Computed values

| Crystal | Symmetry | Case | Functional | Remark | Result |
|---|---|---|---|---|---|
| tetragonal CoNi₅Cu₄ | P4/mmm, #123 | uniaxially strained by -2.4% along [100], zero transverse strain | EAM (force field) | - | total energy per atom referenced to zero strain 6.340 meV/atom; stress along the uniaxial loading direction (positive for tension) -7.834 GPa |
| tetragonal AgInS₂ | - | uniaxial strain ε = -0.5% along [110] | GGA-PBEsol | - | total energy per atom referenced to zero strain 0.103 meV/atom; stress along the uniaxial loading direction (positive for tension) -0.241 GPa |
| cubic Mo₆SnPb | Pm3̄, #200 | biaxial ε∥ = -1.5%, (001) plane | PET-OMAD-S (machine-learned potential) | - | total energy per atom referenced to zero strain 11.43 meV/atom; mean in-plane stress (negative in compression) -7.588 GPa |
| L12 Pd₃Sn | - | biaxial ε∥ = +1.5%, (111) plane | PET-OMAD-S (machine-learned potential) | - | total energy per atom referenced to zero strain 5.678 meV/atom; mean in-plane stress (negative in compression) 3.689 GPa |
| trigonal B₂Al₂NP₃ | P3m1, #156 | uniaxial strain ε = -0.5% along [112̄0] | PET-OMat-S (machine-learned potential) | - | total energy per atom referenced to zero strain 0.226 meV/atom; stress along the uniaxial loading direction (positive for tension) -1.064 GPa |
| tetragonal WAl₈ | I4/mmm, #139 | biaxial ε∥ = +1%, (001) plane | EAM (force field) | doubtful: it relaxed to a cell whose proportions differ from the given one's by over 8% | total energy per atom referenced to zero strain 0.926 meV/atom; mean in-plane stress (negative in compression) 0.847 GPa |
| rhombohedral CdZn₃SnO₆ | R3m, #160 | +6.75% shear, axes [11̄00] and [0001] | r2SCAN meta-GGA | - | total energy per atom referenced to zero strain 5.947 meV/atom; τ 2.327 GPa |
| orthorhombic TiBrI₂ | Ama2, #40 | uniaxial strain ε = +2% along [010] | rVV10 | doubtful | total energy per atom referenced to zero strain 0.975 meV/atom; stress along the uniaxial loading direction (positive for tension) 0.443 GPa |
| Mn3CuAl4 | Pmmm | +2.4% biaxial strain in the (001) plane, other dimensions held | SevenNet-l3i5 (machine-learned potential) | - | total energy per atom referenced to zero strain 13.58 meV/atom; mean in-plane stress (negative in compression) 6.544 GPa |
| hexagonal ScCo₂C | P6₂22, #180 | uniaxial strain ε = +2.4% along [11̄00] | SevenNet-0 (machine-learned potential) | - | total energy per atom referenced to zero strain 1.517 meV/atom; stress along the uniaxial loading direction (positive for tension) 1.734 GPa |
| monoclinic In₂Ga₄Te₅Se | Cm, #8 | biaxial ε∥ = -3%, (010) plane | PET-MAD-S 1.6+D3(BJ) (machine-learned potential) | - | total energy per atom referenced to zero strain 10.13 meV/atom; mean in-plane stress (negative in compression) -1.840 GPa |
| monoclinic Ni₃Cu₇ | C2/m, #12 | biaxial ε∥ = +2%, (010) plane | PET-OMat-S (machine-learned potential) | - | total energy per atom referenced to zero strain 3.656 meV/atom; mean in-plane stress (negative in compression) 2.416 GPa |